Q: What does r2SCAN+D3(BJ) give for the (100) surface plane of orthorhombic Ga3N2P (Imm2, orthorhombic) (film 8.5 angstroms in thickness)?
A: The electron affinity is 3.82 eV.

Task: estimate the r2SCAN result for the (100) surface of Ga4AlP4As (I-4m2) (7.8 Å film).
Answer: electron affinity 4.09 eV

Q: What does r2SCAN give for the (101) surface plane of tetragonal digallium pentatelluride (I4/m, tetragonal) (film 20.6 angstroms in thickness)?
A: The electron affinity is 4.28 eV.

Q: What does HSE06+D3 give for a 2D slab of triclinic ReSeTe (P-1, triclinic) (2-layer stack)?
A: The electron affinity is 3.74 eV.

Q: What does r2SCAN give for the (010) surface plane of monoclinic BeCuGaSe3 (Cm, monoclinic) (film 5.7 angstroms in thickness)?
A: The electron affinity is 4.26 eV.

Task: estimate the LDA result for the neutral V_Se defect (next to 3 In and 3 Sb) in a sheet of InSbSe3 (20-atom host supercell).
Answer: electron affinity 4.95 eV

Task: estimate the HSE06 result for the (11-20) surface plane of trigonal As3GaIn3P (P3m1, trigonal) (film 8.4 angstroms in thickness).
Answer: electron affinity 3.69 eV

Q: What does r2SCAN give for the (11-20) surface plane of trigonal La2PPt2Sb (P3m1, trigonal) (film 8.8 angstroms in thickness)?
A: The electron affinity is 3.62 eV.

Q: What does HSE06 give for the (100) surface plane of tetragonal CGe4Sn (I-4m2, tetragonal) (3.8 Å thick hydrogen-passivated film)?
A: The electron affinity is 3.61 eV.

Task: estimate the r2SCAN result for the (110) surface plane of tetragonal Cd2OSe (I-42d, tetragonal) (film 5.9 angstroms in thickness).
Answer: electron affinity 4.32 eV

Task: estimate the HSE12 result for the (100) surface plane of tetragonal ordered Hg0.8Zn0.2S (I-4m2, tetragonal) (film 8.1 angstroms in thickness).
Answer: electron affinity 4.24 eV

Task: estimate the r2SCAN result for the S_Br defect in a sheet of Br6CdMn2 (sublattice concentration 1/24).
Answer: electron affinity 6.05 eV